Calculated properties

r²SCAN on r²SCAN+rVV10 geometries predicts that a surface Co atom (bonded to H and 7 Si, and to B of the adsorbate; 0.4 Å below the adsorbate-free surface's top heavy atom) beside reacted B2H6 (split into B2H5 (on Co and Si) and H (on Co)) on CoSi₂(111) (bare, Si-Co-Si termination) (adsorbed at an areal density of 0.91/nm²) (remark: other products may be lower) has a Bader effective charge of cobalt in the ground state of -0.70 e and a q_Bader(Co) with the core hole (hole charge included) of -0.49 e.

r²SCAN on r²SCAN+rVV10 geometries predicts that a Co atom (bonded to 6 C, and to Si of the surface) of intact adsorbed CoCp(CO)2 on bare Si(100), with buckled dimers (p(2×2)) (coverage 0.85 per nm²) (remark: partly dissociated, with a bond stretched by over 18%) has a Bader effective charge of cobalt in the ground state of 0.41 e.

r²SCAN on r²SCAN+rVV10 geometries predicts that a Co atom (bonded to 7 C, and to Al of the surface) of intact adsorbed CoCp(CO)2 on clean NiAl(110) slab (adsorbed at an areal density of 1.08/nm²) has a Bader effective charge of cobalt in the ground state of 0.25 e, a q_Bader(Co) with the core hole (hole charge included) of 0.22 e and a number of electrons gained by the adsorbate on core-hole formation from Bader analysis, which overestimates the charge transfer of 0.94.

r²SCAN+rVV10 gives one Co atom on free-standing pristine monolayer GaS (where it lands) a q_Bader(Co) of 0.41 e, a Hirshfeld spin population of Co, N↑ − N↓ of 1.22 μ_B, a net spin moment of 1 μ_B, a minimum Co–Ga separation of 2.14 Å and a minimum Co–S separation of 2.16 Å.

r²SCAN predicts that Co on Al's site in Al (Fm-3m) (108-site supercell) has a Co Bader charge of -1.22 e, a nearest Co–Al separation of 2.74 Å, an off-centre shift of cobalt relative to its lattice site of 0.00 Å, a coordination number of Co of 12, a trace of the relaxation volume tensor of -12.4 Å^3 and a mean diagonal elastic dipole component (P11 + P22 + P33)/3 of -7.2 eV.

r²SCAN predicts that Co in an interstitial position in corundum (alumina) (charge +3, atom: Co with 6 O at 1.88 Å and 2 Al at 2.26 Å, part of the defect) has a ground-state partial charge on cobalt from Bader analysis of 1.20 e.

r²SCAN predicts that a substitutional Co atom in rhenium (No. 194) has a Co Bader charge of -0.11 e, a Co site moment, m(Co) of 0.0 μ_B, a trace of the relaxation volume tensor of -4.2 Å^3 and a nearest Co–Re separation of 2.69 Å.

r²SCAN predicts that Co substituting for Ru at the unstable stacking fault for 1/3[1̄21̄0] slip on (101̄0) in ruthenium (No. 194) has a Bader charge of Co at the site nearest the fault plane of 0.27 e, a nearest-neighbour distance of Co at the site closest to the fault plane of 2.527 Å, a net atomic charge of Co from Bader analysis, far from the fault of 0.19 e, a nearest-neighbor distance of Co far from the fault of 2.624 Å and a relaxation volume Ω_rel in the bulk-like region distant from the fault of -2.3 Å^3.

r²SCAN on r²SCAN+rVV10 geometries gives a surface Co atom (bonded to 9 Co; level with the surface's top heavy atom; one of 16 alike) of bare Co(0001) a Bader effective charge of cobalt in the ground state of -0.02 e, a q_Bader(Co) with the core hole (hole charge included) of -0.12 e, a Co local magnetic moment (spin part, ground state) of 1.86 μ_B and a local spin moment ms(Co) with the core hole present of 0.53 μ_B.

r²SCAN predicts that an interstitial Co atom in OSG (SiCOH) with two methyl groups per three Si atoms (in charge state 0, mean value across supercells) (remark: the glass is a bond-switching model; charge or spin leaves the guest in some cells; an electronic state is unsure; a saddle is unconfirmed) has a Bader charge of Co at the highest-energy point of the migration path of 0.50 e, a net spin moment at the transition state of migration of 2 μ_B, a shortest interatomic distance to Co at the migration transition state of 1.52 Å and an elastic strain energy of the glass network at the migration transition state of 3.68 eV.

r²SCAN predicts that Co interstitial migration in niobium carbide (No. 225) has a Bader charge of Co in the lowest-energy configuration of 0.13 e, a magnetic moment of the cobalt atom in the minimum-energy configuration of 0.0 μ_B, a relaxation volume in the lowest-energy state of 14.2 Å^3, a closest Co-C contact in the lowest-energy structure of 1.93 Å and a closest Co-Nb contact in the lowest-energy structure of 2.27 Å.

r²SCAN+rVV10 predicts that one Co atom on free-standing monolayer 1T-ZrS2 with one S vacancy in the upper face (where it lands from above) has a q_Bader(Co) of 0.04 e, a minimum Co–S separation of 2.29 Å and a minimum Co–Zr separation of 2.75 Å.

r²SCAN predicts that vacancy-assisted Co migration in molybdenum mononitride (No. 62) (on the Mo site, paired with a V_Mo, axes b < c < a) has a Bader charge of Co in the lowest-energy configuration of 0.99 e, a magnetic moment of the cobalt atom in the minimum-energy configuration of 2.07 μ_B, a relaxation volume in the lowest-energy state of -6.8 Å^3, a closest Co-N contact in the lowest-energy structure of 2.13 Å and a closest Co-Mo contact in the lowest-energy structure of 2.67 Å.

r²SCAN predicts that interstitial Co in Mo2C (Pbcn) has a Co Bader charge of -0.44 e, a Co site moment, m(Co) of 0.0 μ_B, a trace of the relaxation volume tensor of 11.2 Å^3, a nearest Co–C separation of 2.01 Å and a nearest Co–Mo separation of 2.20 Å.

r²SCAN gives vacancy-assisted Co migration in molybdenum phosphide (No. 187) (substitutional on the Mo site, paired with V_Mo) a Bader charge of Co in the lowest-energy configuration of 0.44 e, a magnetic moment of the cobalt atom in the minimum-energy configuration of 1.41 μ_B, a relaxation volume in the lowest-energy state of -5.2 Å^3 and a closest Co-P contact in the lowest-energy structure of 2.40 Å.

r²SCAN on r²SCAN+rVV10 geometries gives a Co atom (bonded to 7 C) of intact adsorbed CoCp(CO)2 on Mo(110) surface with a 1/2 ML (2×1) oxygen overlayer in threefold sites (adsorbed at an areal density of 0.89/nm²) a Bader effective charge of cobalt in the ground state of 0.63 e, a q_Bader(Co) with the core hole (hole charge included) of 0.46 e and a number of electrons gained by the adsorbate on core-hole formation from Bader analysis, which overestimates the charge transfer of 1.00.

r²SCAN predicts that a substitutional Co atom in rhodium (No. 225) has a Co Bader charge of 0.50 e, a Co site moment, m(Co) of 2.15 μ_B, a trace of the relaxation volume tensor of -1.8 Å^3 and a nearest Co–Rh separation of 2.67 Å.

r²SCAN gives Co migration by the vacancy mechanism in TiB2 (P6/mmm) (on Ti's site, paired with a vacancy of Ti) a q_Bader(Co) at the transition state of 0.43 e, a μ(Co) at the transition state of 1.69 μ_B, a defect relaxation volume in the saddle-point configuration of 2.8 Å^3, a nearest cobalt-boron distance at the transition state of 2.19 Å and a nearest cobalt-titanium distance at the transition state of 2.45 Å.

r²SCAN predicts that Co migration by the interstitial mechanism in HfN (Fm-3m) has a Bader charge of Co in the lowest-energy configuration of -1.51 e, a magnetic moment of the cobalt atom in the minimum-energy configuration of 0.0 μ_B, a relaxation volume in the lowest-energy state of 20.6 Å^3, a closest Co-N contact in the lowest-energy structure of 1.80 Å and a closest Co-Hf contact in the lowest-energy structure of 2.29 Å.

r²SCAN+rVV10 predicts that single Co atom on free-standing monolayer 1H-WSe₂ with one Se of the top layer substituted by O (as adsorbed, incident from above) has a q_Bader(Co) of 0.42 e, a Hirshfeld spin population of Co, N↑ − N↓ of 2.41 μ_B, a net spin moment of 3 μ_B, a minimum Co–O separation of 2.02 Å, a minimum Co–Se separation of 2.41 Å and a minimum Co–W separation of 2.66 Å.

r²SCAN predicts that Co migration by the vacancy mechanism in Ti2AlN (P63/mmc) (on Al's site, paired with a vacancy of Al) has a q_Bader(Co) at the transition state of -1.25 e, a μ(Co) at the transition state of 1.55 μ_B, a defect relaxation volume in the saddle-point configuration of -2.1 Å^3, a nearest cobalt-titanium distance at the transition state of 2.46 Å and a nearest cobalt-aluminum distance at the transition state of 2.48 Å.

r²SCAN+rVV10 gives an Co adatom on suspended graphene with a double vacancy in which 4 of the edge carbons are substituted by O (in its adsorbed configuration) a q_Bader(Co) of 0.96 e, a Hirshfeld spin population of Co, N↑ − N↓ of 2.05 μ_B, a net spin moment of 3 μ_B, a minimum Co–C separation of 1.87 Å and a minimum Co–O separation of 1.89 Å.

r²SCAN+rVV10 predicts that single Co atom on suspended single-layer 1T-SnS₂ with one V_S in the top face (relaxed adsorption configuration, approached from below) has a q_Bader(Co) of 0.60 e, a Hirshfeld spin population of Co, N↑ − N↓ of 1.71 μ_B, a net spin moment of 1 μ_B, a minimum Co–S separation of 2.15 Å and a minimum Co–Sn separation of 2.58 Å.

r²SCAN predicts that cobalt on a copper site at a coherent twin boundary (CTB) on (111) in copper (No. 225) (remark: an electronic state is unsure) has a Bader charge of Co at the site nearest the fault plane of 0.18 e, a nearest-neighbour distance of Co at the site closest to the fault plane of 2.522 Å, a net atomic charge of Co from Bader analysis, far from the fault of 0.19 e, a nearest-neighbor distance of Co far from the fault of 2.531 Å and a relaxation volume Ω_rel in the bulk-like region distant from the fault of 0.5 Å^3.

r²SCAN+rVV10 predicts that one Co atom on free-standing monolayer 1H-WS2 with O in place of one S of the upper face (where it lands from above) has a q_Bader(Co) of 0.59 e, a Hirshfeld spin population of Co, N↑ − N↓ of 1.31 μ_B, a net spin moment of 1 μ_B, a minimum Co–O separation of 2.05 Å, a minimum Co–S separation of 2.10 Å and a minimum Co–W separation of 2.48 Å.

r²SCAN gives Co interstitial migration in tungsten mononitride (No. 221) a q_Bader(Co) at the transition state of 0.47 e, a μ(Co) at the transition state of 1.57 μ_B, a defect relaxation volume in the saddle-point configuration of 10.0 Å^3, a nearest cobalt-nitrogen distance at the transition state of 2.00 Å and a nearest cobalt-tungsten distance at the transition state of 2.50 Å.

r²SCAN gives cobalt on a zinc site at a coherent twin boundary (CTB) on (111) in zinc telluride (No. 216) (ortho-twin, in the 0 charge state) a Bader charge of Co at the site nearest the fault plane of 0.60 e, a nearest-neighbour distance of Co at the site closest to the fault plane of 2.604 Å, a net atomic charge of Co from Bader analysis, far from the fault of 0.60 e, a nearest-neighbor distance of Co far from the fault of 2.604 Å and a relaxation volume Ω_rel in the bulk-like region distant from the fault of -3.7 Å^3.

r²SCAN gives Co interstitial in hydrogenated amorphous silicon carbonitride (a-SiCN:H, 39 at.% H) (charge state 0, averaged over the lowest-energy site in each cell) (remark: the glass is a bond-switching model) a q_Bader(Co) of 0.45 e and a net spin moment of 1.5 μ_B.

r²SCAN+rVV10 gives Co single atom + V_S(top) + V_S(bottom), nearest pair, in free-standing 1T-HfS₂ monolayer (in its adsorbed configuration) a q_Bader(Co) of -0.69 e, a minimum Co–S separation of 2.22 Å and a minimum Co–Hf separation of 2.46 Å.